First-principles data

gas-phase dissociation PdCl2(tmeda) → PdCl2 + tmeda, tmeda: tetramethylethylenediamine by ωB97M-V//ωB97X-D3(BJ) (remark: not checked against measurements) -> bond dissociation energy D_0 3.20 eV
gas-phase dissociation MoMeCl5 → MoCl5 + CH3 by CCSD(T)//ωB97X-D3(BJ) (remark: not checked against measurements; some of this molecule's thresholds have a large triples correction) -> bond dissociation energy D_0 0.56 eV
the gas-phase dissociation Cr(CO)5(PF3) → Cr(CO)5 + PF3 by r2SCAN-D4//ωB97X-D3(BJ) (remark: not checked against measurements) -> bond dissociation energy D_0 1.80 eV
gas-phase dissociation MnCp(CO)(PH3) → MnCp(PH3) + CO by B2GP-PLYP-D3(BJ)//ωB97X-D3(BJ) (remark: not checked against measurements; a ground state's spin is unsure; spin-contaminated) -> bond dissociation energy D_0 1.38 eV
gas-phase dissociation PdH(hfac) → Pd(hfac) + H, hfac: hexafluoroacetylacetonato by r2SCAN-D4//ωB97X-D3(BJ) (remark: not checked against measurements) -> bond dissociation energy D_0 2.28 eV
the gas-phase dissociation VHEt3 → VEt3 + H by B2GP-PLYP-D3(BJ)//ωB97X-D3(BJ) (remark: not checked against measurements) -> bond dissociation energy D_0 2.26 eV
gas-phase Mg(OH)(acac) → Mg(OH) + acac, acac: acetylacetonato by ωB97M-V//ωB97X-D3(BJ) (remark: not checked against measurements) -> bond dissociation energy D_0 5.20 eV
removal of the hexamethyldisilazide ligand from HfCl3(hmds) in the gas phase, leaving HfCl3, hmds: bis(trimethylsilyl)amido by ωB97M-V//ωB97X-D3(BJ) (remark: not checked against measurements) -> bond dissociation energy D_0 5.06 eV
the gas-phase dissociation LaCl3(CO) → LaCl2(CO) + Cl by CCSD(T)//ωB97X-D3(BJ) (remark: not checked against measurements) -> bond dissociation energy D_0 5.02 eV
gas-phase dissociation CoCp(NH3) → Co(NH3) + Cp by CCSD(T)//ωB97X-D3(BJ) (remark: not checked against measurements; some of this molecule's thresholds have a large triples correction; a ground state's spin is unsure) -> bond dissociation energy D_0 3.95 eV
SeCl + NiPr2 dissociation channel of the isolated SeCl(NiPr2) molecule by r2SCAN-D4//ωB97X-D3(BJ) (remark: not checked against measurements) -> bond dissociation energy D_0 2.18 eV
LaCl3 + CO dissociation channel of the isolated LaCl3(CO) molecule by ωB97M-V//ωB97X-D3(BJ) (remark: not checked against measurements) -> bond dissociation energy D_0 0.46 eV